{"compound": "gaseous HfCp2(OH)", "system": "name: bis(cyclopentadienyl)(hydroxo)hafnium", "method": "binary-encounter-Bethe (BEB) theory on G0W0 levels//ωB97X-D3(BJ)", "remark": "not checked against measurements", "total electron-impact ionization cross section Q_ion(50 eV) [Å²]": 30.8, "total electron-impact ionization cross section Q_ion(70 eV) [Å²]": 32.1, "total electron-impact ionization cross section Q_ion(100 eV) [Å²]": 30.9, "total electron-impact ionization cross section Q_ion(200 eV) [Å²]": 24.3, "total electron-impact ionization cross section Q_ion(500 eV) [Å²]": 14.2, "total electron-impact ionization cross section Q_ion(1000 eV) [Å²]": 8.57}
{"compound": "gaseous Rh(EtCp)(CO)2", "system": "name: dicarbonyl(ethylcyclopentadienyl)rhodium", "method": "binary-encounter-Bethe (BEB) theory on G0W0 levels//ωB97X-D3(BJ)", "remark": "not checked against measurements", "total electron-impact ionization cross section Q_ion(50 eV) [Å²]": 28.0, "total electron-impact ionization cross section Q_ion(70 eV) [Å²]": 29.8, "total electron-impact ionization cross section Q_ion(100 eV) [Å²]": 29.4, "total electron-impact ionization cross section Q_ion(200 eV) [Å²]": 23.8, "total electron-impact ionization cross section Q_ion(500 eV) [Å²]": 14.2, "total electron-impact ionization cross section Q_ion(1000 eV) [Å²]": 8.69}
{"compound": "gaseous AsH(NEt2)2", "system": "name: bis(diethylamino)arsine", "method": "binary-encounter-Bethe (BEB) theory on G0W0 levels//ωB97X-D3(BJ)", "remark": "not checked against measurements", "total electron-impact ionization cross section Q_ion(50 eV) [Å²]": 32.1, "total electron-impact ionization cross section Q_ion(70 eV) [Å²]": 33.6, "total electron-impact ionization cross section Q_ion(100 eV) [Å²]": 32.4, "total electron-impact ionization cross section Q_ion(200 eV) [Å²]": 25.3, "total electron-impact ionization cross section Q_ion(500 eV) [Å²]": 14.6, "total electron-impact ionization cross section Q_ion(1000 eV) [Å²]": 8.83}
{"compound": "gaseous AlH2(OH2)", "system": "name: aquadihydridoaluminium", "method": "binary-encounter-Bethe (BEB) theory on G0W0 levels//ωB97X-D3(BJ)", "remark": "not checked against measurements", "total electron-impact ionization cross section Q_ion(50 eV) [Å²]": 7.26, "total electron-impact ionization cross section Q_ion(70 eV) [Å²]": 7.21, "total electron-impact ionization cross section Q_ion(100 eV) [Å²]": 6.69, "total electron-impact ionization cross section Q_ion(200 eV) [Å²]": 5.01, "total electron-impact ionization cross section Q_ion(500 eV) [Å²]": 2.84, "total electron-impact ionization cross section Q_ion(1000 eV) [Å²]": 1.70}
{"compound": "gaseous TeH(tBu)", "system": "name: (tert-butyl)hydridotellurium", "method": "binary-encounter-Bethe (BEB) theory on G0W0 levels//ωB97X-D3(BJ)", "remark": "not checked against measurements", "total electron-impact ionization cross section Q_ion(50 eV) [Å²]": 17.5, "total electron-impact ionization cross section Q_ion(70 eV) [Å²]": 17.9, "total electron-impact ionization cross section Q_ion(100 eV) [Å²]": 16.9, "total electron-impact ionization cross section Q_ion(200 eV) [Å²]": 12.8, "total electron-impact ionization cross section Q_ion(500 eV) [Å²]": 7.24, "total electron-impact ionization cross section Q_ion(1000 eV) [Å²]": 4.33}
{"compound": "gaseous Rh(cod)", "system": "name: (1,5-cyclooctadiene)rhodium", "method": "binary-encounter-Bethe (BEB) theory on G0W0 levels//ωB97X-D3(BJ)", "remark": "not checked against measurements", "total electron-impact ionization cross section Q_ion(50 eV) [Å²]": 30.4, "total electron-impact ionization cross section Q_ion(70 eV) [Å²]": 31.5, "total electron-impact ionization cross section Q_ion(100 eV) [Å²]": 30.3, "total electron-impact ionization cross section Q_ion(200 eV) [Å²]": 23.8, "total electron-impact ionization cross section Q_ion(500 eV) [Å²]": 13.9, "total electron-impact ionization cross section Q_ion(1000 eV) [Å²]": 8.40}
{"compound": "gaseous Rh(C4H6)", "system": "name: (butadiene)rhodium", "method": "binary-encounter-Bethe (BEB) theory on G0W0 levels//ωB97X-D3(BJ)", "remark": "not checked against measurements", "total electron-impact ionization cross section Q_ion(50 eV) [Å²]": 19.1, "total electron-impact ionization cross section Q_ion(70 eV) [Å²]": 19.7, "total electron-impact ionization cross section Q_ion(100 eV) [Å²]": 19.0, "total electron-impact ionization cross section Q_ion(200 eV) [Å²]": 15.0, "total electron-impact ionization cross section Q_ion(500 eV) [Å²]": 8.82, "total electron-impact ionization cross section Q_ion(1000 eV) [Å²]": 5.34}
{"compound": "gaseous W(CO)5(PMe3)", "system": "name: pentacarbonyl(trimethylphosphine)tungsten", "method": "binary-encounter-Bethe (BEB) theory on Hartree-Fock orbitals with an ωB97M-V threshold", "remark": "not checked against measurements", "total electron-impact ionization cross section Q_ion(50 eV) [Å²]": 27.4, "total electron-impact ionization cross section Q_ion(70 eV) [Å²]": 29.7, "total electron-impact ionization cross section Q_ion(100 eV) [Å²]": 29.6, "total electron-impact ionization cross section Q_ion(200 eV) [Å²]": 24.3, "total electron-impact ionization cross section Q_ion(500 eV) [Å²]": 14.6, "total electron-impact ionization cross section Q_ion(1000 eV) [Å²]": 8.98}
{"compound": "gaseous AlH(NH2)", "system": "name: amidohydridoaluminium", "method": "binary-encounter-Bethe (BEB) theory on G0W0 levels//ωB97X-D3(BJ)", "remark": "not checked against measurements", "total electron-impact ionization cross section Q_ion(50 eV) [Å²]": 6.76, "total electron-impact ionization cross section Q_ion(70 eV) [Å²]": 6.79, "total electron-impact ionization cross section Q_ion(100 eV) [Å²]": 6.33, "total electron-impact ionization cross section Q_ion(200 eV) [Å²]": 4.75, "total electron-impact ionization cross section Q_ion(500 eV) [Å²]": 2.68, "total electron-impact ionization cross section Q_ion(1000 eV) [Å²]": 1.60}
{"compound": "gaseous Cr(PF3)3", "system": "name: tris(trifluorophosphine)chromium", "method": "binary-encounter-Bethe (BEB) theory on G0W0 levels//ωB97X-D3(BJ)", "remark": "not checked against measurements; a ground state's spin is unsure", "total electron-impact ionization cross section Q_ion(50 eV) [Å²]": 18.6, "total electron-impact ionization cross section Q_ion(70 eV) [Å²]": 21.5, "total electron-impact ionization cross section Q_ion(100 eV) [Å²]": 22.6, "total electron-impact ionization cross section Q_ion(200 eV) [Å²]": 20.4, "total electron-impact ionization cross section Q_ion(500 eV) [Å²]": 13.3, "total electron-impact ionization cross section Q_ion(1000 eV) [Å²]": 8.43}